Computed values

Q: What does r²SCAN+SOC give for TiRh4Zn2Ge [P4/mmm]?
A: The near-Fermi-level density of states (DOS, window half-width ≈ 0.2 eV) is 0.285 states/eV per atom.